DFT results

Q: What does HSE03 give for the (010) surface of GaAl4P2Sb3 (Cm) (4.2 Å film)?
A: The calculated bandgap energy is 2.07 eV.

Q: What does HSE06 give for the (101) surface of Ti4Pd (I4/mmm) (9.1 Å film)?
A: The calculated bandgap energy is 0.00 eV.

Q: What does HSE03 give for the (100) surface of Co2Pt (Pnma) (10.3 Å film)?
A: The calculated bandgap energy is 0.00 eV.

Task: estimate the r²SCAN result for the (111) surface plane of Al3Dy (Pm-3m, #221) (d_slab = 7.3 Å).
Answer: calculated bandgap energy 0.00 eV